Within the study of a defect (r2SCAN, against HSE06's band edges, with one trapped carrier's self-interaction removed), P on S's site in NaAgBeSiS4 (space group I-4) is found to have a defect's formation energy in mid-gap, under the growth that favours it of 1.79 eV.
Interstitial Cl in MgSiO3 (space group Pbca) was studied in the study of a defect (r2SCAN, against HSE06's band edges), where its defect's formation energy in mid-gap, under the growth that favours it equals 4.97 eV and its mid-gap cost of interstitial Cl from its element equals 3.77 eV.